Calculated properties

r2SCAN predicts that an interstitial N atom in cubic Fe₂₁Al₂B₆ in Fm3̄m, #225 has a binding energy of one added N atom of -0.14 eV, a volume that one added N atom takes up of 6.1 Å³ and a change of the cell's net moment with one N atom added of 0.78 μB.
r2SCAN gives an interstitial N atom in orthorhombic NbIrGe in Pnma, #62 a binding energy of one added N atom of -0.96 eV, a volume that one added N atom takes up of 7.1 Å³ and a change of the cell's net moment with one N atom added of 0.00 μB.
r2SCAN gives an interstitial N atom in hexagonal SrCu₂Ga₃ in P6/mmm, #191 a binding energy of one added N atom of -1.04 eV, a volume that one added N atom takes up of 10.6 Å³ and a change of the cell's net moment with one N atom added of 0.00 μB.
r2SCAN gives an interstitial N atom in wolframite-type ScNbO₄ a binding energy of one added N atom of -4.38 eV, a volume that one added N atom takes up of 9.5 Å³ and a change of the cell's net moment with one N atom added of 1 μB.
r2SCAN predicts that a N interstitial in rhombohedral Sc₄HfN₄ in R3̄m, #166 has a binding energy of one added N atom of 4.74 eV, a volume that one added N atom takes up of -3.9 Å³ and a change of the cell's net moment with one N atom added of 0.00 μB.
r2SCAN gives an interstitial N atom in monoclinic CrP₂ in C2/m, #12 a binding energy of one added N atom of -2.33 eV, a volume that one added N atom takes up of 11.2 Å³ and a change of the cell's net moment with one N atom added of 0.00 μB.
r2SCAN gives an interstitial N atom in orthorhombic TiV₂C₂ in Immm, #71 a binding energy of one added N atom of 2.59 eV, a volume that one added N atom takes up of -1.1 Å³ and a change of the cell's net moment with one N atom added of 0.00 μB.
r2SCAN predicts that an interstitial N atom in α-Co in P6₃/mmc, #194 has a binding energy of one added N atom of -0.50 eV, a volume that one added N atom takes up of 10.6 Å³ and a change of the cell's net moment with one N atom added of 1.54 μB.